First-principles data

According to RPBE on r2SCAN geometries, the O knock-on in HfO2 (P2₁/c baddeleyite, a < b < c, β = 99°, CN = 3 (Hf), 192-atom box at 0 K, primary knock-on aimed ~3° off [-100], 59° from any bond direction, straight-line track 1.0 Å from the Hf atom lying 3.4 Å ahead, E_PKA = 42.8 eV, single trajectory) (remark: not checked against measurements) has a stored energy of the relaxed damage of 4.78 eV.
At the r2SCAN with HSE06 band edges + a polaron self-interaction correction level, Se incorporated on the N sublattice (Se(N)) in ScAl7N8 [Cm] (ordered alloy, 2a site coordinated by 4 Al at an average distance of 1.94 Å, under the growth conditions most favorable for this defect, Δμ_Se = -2.47 eV and Δμ_N = -3.05 eV relative to the elemental phases) (remark: the host itself is unstable; the chemical potentials are unsure; not converged with the cell's size; not checked against measurements) shows a formation energy at the VBM for charge state 0 of 3.97 eV.
According to r2SCAN, Ar migration by the interstitial mechanism in RuSi [Pm-3m] (at rest Ar takes a site of Si and pushes that atom out, at the highest saddle for diffusion in three dimensions, Ar next to 2 Si and 4 Ru, host Si displaced off the lattice sites) has a q_Bader(Ar) of -0.38 e and a QTAIM atomic basin volume of Ar of 12.6 Å3.
According to G0W0@ωB97X-D3(BJ)//ωB97X-D3(BJ), gaseous Co(acac)2 (name: bis(acetylacetonato)cobalt) (remark: not checked against measurements) has a binding energy of occupied level 19 counted down from the HOMO, degenerate levels counted once of 13.2 eV, a binding energy of occupied level 20 counted down from the HOMO, degenerate levels counted once of 13.6 eV, a binding energy of occupied level 21 counted down from the HOMO, degenerate levels counted once of 13.7 eV, a binding energy of occupied level 22 counted down from the HOMO, degenerate levels counted once of 13.8 eV, a binding energy of occupied level 23 counted down from the HOMO, degenerate levels counted once of 14.1 eV and a binding energy of occupied level 24 counted down from the HOMO, degenerate levels counted once of 14.1 eV.
At the HSE06 level, Si-site La near the boundary between SiO2 and polar-face 4H-SiC (in 4H-SiC at a depth of 0.9 Å from its C-face (000-1) interface with SiO2 (no. 2), 4 C in the site's first shell) (remark: one site in one model; one charge is only metastable; includes a wider rearrangement of the stack; not converged with the cell's size; includes rebonding) shows a vertical charge transition level (charge -2 to -1) above the valence-band maximum of 4H-SiC of 1.51 eV, an ionic relaxation energy in charge state -1 after a vertical transition from charge state -2 of 2.06 eV and a mass-weighted atomic displacement on charge capture or emission, ΔQ (-1/-2) of 18.8 amu^½ Å.
At the r2SCAN level, Ta substituting for Si at the (211) twin boundary in C11b WSi2 (one solute atom per 0.85 nm²) (remark: not checked against measurements) shows a Δ(2γ_int) per solute atom in the Rice-Wang model, solute at its most stable site on either fracture surface (negative = embrittling) of 0.70 eV, a W_sep(segregated) − W_sep(clean), solute at the lowest-energy site on either fracture surface of 0.13 J/m^2 and a solute segregation energy to the free surface of WSi2, substitutional bulk reference, most favourable site on either fracture surface (negative favours segregation) of -2.40 eV.
According to HSE06, La on Zr's site next to Ta on Zr's site in monoclinic ZrO2 [P21/c] (charge -1, spin 1/2, about C1 symmetry, nucleus: Zr with 7 O at 2.05 to 2.27 Å, 3.41 Å from the atom with the most spin) has an integrated spin magnetization in the atom's Voronoi volume of 0.012 electrons, an integrated s spin density inside the atomic PAW sphere of 0.003 electrons and a N_d↑ − N_d↓ in the atom's PAW sphere of 0.009 electrons.
At the HSE06 level, Er incorporated on the Al sublattice (Er(Al)) in Ga7AlAs8 [F-43m] (alloy with ordered site occupancies) shows an only stable charge state of 0.00 e.
According to RPBE on rescaled r2SCAN geometries, a pair of Cl atoms, each substituting for Mo, in Mo [Im-3m] (supercell size: 108 sites) (remark: the same calculation in r2SCAN missed its lab check on indium's pairs in Cu and Ag; the two sharing one site, which wasn't tried, may be lower) has a binding energy of the lowest-energy configuration found (positive = attractive) of 0.876 eV.
According to r2SCAN, a free-standing 1.14 nm thick (001) film of TaP [I41md] (8 atomic layers, unlike faces with the top one Ta-terminated, with 9 O atoms/nm² adsorbed in an ordered layer on the top face) has a separation of atomic planes 1 and 2 from the top after relaxation of 1.153 Å, a separation of atomic planes 2 and 3 from the top after relaxation of 1.837 Å and a separation of atomic planes 3 and 4 from the top after relaxation of 0.976 Å.
According to optB88-vdW//rev-vdW-DF2, the reaction cyclo[CCCH2CCHCHCHCH]* → CH2CCHCHCHCHCC* on Al/Cu-terminated θ-CuAl2(101) (remark: not checked against measurements) has a reaction energy at infinite separation of the adsorbed species of 0.02 eV.
According to HSE06, Cl incorporated on the O sublattice (Cl(O)) in cubic Y2O3 [Ia-3] (charge 0, spin 1/2, about C1 symmetry, nucleus: Y with 6 O at 2.24 to 2.38 Å, 3.65 Å from the atom with the most spin) (remark: hardly checked against measurements for such a metal; the orbital term is left out, and may be large; the isotropic part lacks core polarization) has a smallest-magnitude principal value of the ⁸⁹Y hyperfine tensor of -12.8 MHz, a ⁸⁹Y principal hyperfine coupling constant (intermediate in magnitude) of -13.8 MHz and an yttrium-89 principal hyperfine coupling of greatest magnitude of -20.8 MHz.
According to PBEsol, Ta diffusing interstitially in cubic BAs (path: the lowest for long-range travel, charge +1) (remark: not checked against measurements) has a lowest principal value of the migration dipole tensor, P_saddle − ⟨P_ground⟩ with the ground state averaged over its orientations (positive when it dilates the lattice) of -9.4 eV, an intermediate principal value of the saddle-point elastic dipole tensor relative to the orientation-averaged ground state (positive = expansive) of -0.4 eV and a ΔP_max, largest principal elastic dipole of the transition state after subtracting the orientation-averaged ground-state dipole (positive for dilatation of the crystal) of 15.8 eV.
According to LAK on r2SCAN geometries, an H atom (neighbours Ga at 1.55 Å (which has 3 O), Zn at 1.98 Å (4 O); nearest O at 2.41 and 2.62 Å) at an O vacancy with one H 2.1 Å away (charge 0; as H on metal; the missing O was bonded to 2 In, 1 Ga and 1 Zn; the metals nearest to the vacant site are In at 1.7 Å, In at 1.8 Å, Ga at 2.5 Å, Zn at 2.6 Å and Zn at 3.2 Å) in amorphous mixed oxide of indium, gallium and zinc in the atomic proportions 2:1:3 (remark: not checked against measurements; a learned potential made the glass; this form is never the stable one in HSE06) has an isotropic ¹H HFCC of 35 MHz, a ¹H hyperfine coupling tensor principal component (smallest in magnitude) of 32.7 MHz, an intermediate-magnitude principal value of the ¹H hyperfine tensor of 33.3 MHz and a largest-magnitude eigenvalue of the ¹H hyperfine matrix of 39.1 MHz.
According to rev-vdW-DF2, HCHO(ads) → CH2(ads) + O(ads) on Ru(0001) at a CH3 precoverage of 5.9 nm⁻² (slab area 1.02 × 10⁻¹⁴ cm² per cell) (remark: this method missed its lab check on clean surfaces' barriers; any barrier to entering the layer is left out) has an E_TS relative to the gas-phase reactant of -0.29 eV.
At the PBEsol level, substitutional Ta (Ta(Nb)) in bcc Nb (remark: a doubtful electronic state; this method missed its lab check) shows a relaxation volume ΔV_rel of 0.2 Å3.
According to ωB97M-V//ωB97X-D3(BJ), gas-phase Fe(CO)4⁺ production via e⁻ + Fe(CO)4(PF3) → Fe(CO)4⁺ + PF3 + 2e⁻ (remark: not checked against measurements; far from the other functionals; the double hybrid and the other functionals disagree; a ground state's spin is unsure) has a reaction threshold energy from thermochemistry at 0 K of 8.36 eV.
According to PBEsol ΔSCF on r2SCAN+rVV10 geometries, a C atom (bonded to 3 H and C) of intact adsorbed BuPO3H2 on hydroxylated anatase TiO2(001) surface (4.7 terminal OH/nm²) (adsorbed at an areal density of 0.78/nm²) (remark: its lab check passed, but had no case like this; the real surface's full reconstruction is left out) has a C 1s core ionization energy (relative to the vacuum level of the surface with no adsorbate, calibrated using one experimental peak) of 290.25 eV.
At the r2SCAN level, an In atom (with a share of the trapped electrons; neighbours O at 2.24, 2.25, 2.29, 2.31 and 2.61 Å; nearest metal Ga at 3.15 Å; 1.74 Å from the defect) at an O vacancy (charge 0; the missing O was bonded to 3 In and 1 Ga; nearest metals In at 1.7 Å, In at 2.0 Å, In at 2.4 Å, Ga at 2.4 Å and Ga at 3.4 Å) in amorphous In-Ga oxide (In:Ga = 1:1) (remark: not checked against measurements; a learned potential made the glass; with the core hole its sign may differ) shows an initial-state contribution to the In 1s binding energy shift from the average over In atoms in the defect-free film of 0.29 eV and an In 1s binding energy shift in the initial-state approximation, relative to the same atom without the defect of 0.09 eV.
At the PBE0-D3(BJ)/SMD//B3LYP-D4 with no outer waters level, the aqueous conversion of [Hg(NH2OH)(OH)(H2O)2]⁺ (distorted seesaw, singlet, ligand bound by 1 amine N, protonated at O on N) to [Hg(NH2OH)(OH)]⁺ (linear, singlet, ligand bound by 1 amine N, protonated at O on N) (balanced by liquid water; ligand, in any protonation state: hydroxylamine) (remark: not checked against measurements) shows a ΔG° at 25 °C of -10.9 kJ mol⁻¹.
According to rev-vdW-DF2, the band of the antisymmetric W-O stretch of O bonded to Mo and three W (one mode per cell) at the reacting site after the step MoO2Cl* → MoO2* + Cl* (earlier: MoO2Cl2 dissociates at its bond to Cl) on adsorbate-free W(110) (computational cell 1.1 nm² in area) (remark: other bonds also changed, which the equation doesn't show; the product may have lower forms) has a mean bond length ⟨r⟩ of the stretching bonds of 2.175 Å.
At the ωB97M-V//ωB97X-D3(BJ) level, the reactant complex of the gas-phase ligand exchange Cu(acac)2 + SiH2I2 → Cu(acac)I + SiH2IOC(CH3)(CHC(CH3)(O)) (doublet; acac: acetylacetonate) (remark: not checked against measurements) shows an enthalpy at 298 K with respect to the infinitely separated reactants of -29.0 kJ mol⁻¹.
At the r2SCAN level, N on O's site near the interface of amorphous Al2O3 on amorphous InGaZnO4 (2.5 Å into the amorphous InGaZnO4 from interface 1) (remark: one site in one model; one charge is only metastable; the glass itself may hold the carrier; includes a wider rearrangement of the stack; its depth differs with its charge; the same calculation in HSE06 missed its lab check) shows a (+4/+3) charge transition level above the VBM of amorphous InGaZnO4 of 2.36 eV.
According to ωB97M-V/SMD//B3LYP-D4, the aqueous cleavage of the Si-As bond of SiF3-AsH2 (a cluster model of arsenic-doped silicon) by F⁻ (3 extra explicit H2O, [etchant] = 1 M, associative pathway) (remark: this method missed its lab check) has an electronic energy change from the separated reactants to the first intermediate (adduct) of -90.0 kJ mol⁻¹, a ΔE_el(TS2, Si–O formation) vs. separated reactants of -72.6 kJ mol⁻¹, a ΔE_elec of INT2 (adduct) vs. separated reactants of -87.8 kJ mol⁻¹, an E_rel(TS3) vs. separated reactants, Si-As breaking, 2 H transferred of -43.7 kJ mol⁻¹ and an electronic energy of the product complex relative to the isolated reactants of -163.9 kJ mol⁻¹.